Calculated properties

crystal & case & method & remark & net Rh deposition per ALD cycle at 200 °C [atoms/nm²] & net Rh deposition per ALD cycle at 300 °C [atoms/nm²] & net Rh deposition per ALD cycle at 400 °C [atoms/nm²] \\
\hline
thermal ALD of Rh on Rh(111) from [RhCl(CO)2]2, then H2 & doses: 10 Pa for 2 s then 100 Pa for 10 s, with 5 s purges & a mean-field microkinetic model on RPBE//rev-vdW-DF2 (worse than guessing on published processes) & this model missed its lab check; the model has no sink for the precursor's carbon, so any that stays limits growth; unlimited, CVD-like growth from an endless supply of gas & 18 & 890 & 2700 \\